With DFT (r2SCAN), we obtain for Cs3AmF8 [I4/mmm] a μ_Am of 3.82 Bohr magnetons.

With DFT (r2SCAN), we obtain for TiFePt2 [P4/mmm] a μ_Ti of -0.78 Bohr magnetons, a μ_Fe of 2.86 Bohr magnetons and a μ_Pt of 0.13 Bohr magnetons.

Calculations on USn2F8 [C2/m] with r²SCAN+rVV10 yield a μ_U of 1.65 Bohr magnetons.

With DFT (r2SCAN), we obtain for Ni5PtSe8 [F-43m] a μ_Pt of -0.09 Bohr magnetons.